Crystal  Symmetry  System  Method  Result
orthorhombic YAlB  Cmcm, #63  -  OFR2  formation energy -0.32 eV per atom
pyrite platinum pernitride  -  [001] axis strained by +1.5%, remaining dimensions unchanged  HSE  theoretical smallest direct gap 2.477 eV
trigonal Pb₂SnSTe₂  P3m1, #156  ε_biax = +1.6% in the (0001) plane  PET-OMat-S (machine-learned potential)  lowest optical phonon at the zone centre (negative if imaginary) -38.93 cm⁻¹
tetragonal diplatinum silicide  I4/mmm, #139  ε_biax = -2.4% in the (100) plane  PET-OMAD-S (machine-learned potential)  lowest optical phonon at the zone centre (negative if imaginary) 158.4 cm⁻¹
tetragonal Cs₂CaMgAs₂  P4̄m2, #115  -  HSE  theoretical band gap 1.86 eV
orthorhombic Zr₂Ti₂CoIrSi₄  C222, #21  -  MACE-MPA-0 (machine-learned potential)  bulk modulus 161 GPa
rhombohedral cadmium sulfide  R3m, #160  ε_biax = +2.25% in the (0001) plane  HSE  strain normal to the (0001) plane -1.993 %
VAu4  I4/mmm  -3% biaxial strain in the (001) plane  HSE  volume 16.4 Å³ per atom